Computed values

PET-OMat-S (machine-learned potential) run on intermetallic Co₄Ni₃ in #8 finished: isotropic shear modulus μ (Hill approximation) = 96.49 GPa, Hill-averaged Young's modulus = 245.1 GPa, Poisson's ratio (Voigt–Reuss–Hill average) = 0.270, aggregate compressional wave velocity VP = 5.820 km/s, isotropic aggregate VS = 3.266 km/s, elastic Debye temperature θD = 489.5 K
GW (G₀W₀@PBE) run on magnesium zinc oxide (MgZnO₂) in #156, under uniaxial strain of +3% in the [112̄0] direction finished: calculated band gap Eg = 3.43 eV; vs measured: Mg0.5Zn0.5O (alloy): band gap = 4.5 eV (film, metastable solid solution)
PBEsol run on lithium tin telluride (Li₂SnTe₃) in #44 finished: calculated band gap Eg = 0.38 eV
r²SCAN run on Ga₃B₃As₄P₂ in #156 finished: conduction-band effective mass = 0.25 m₀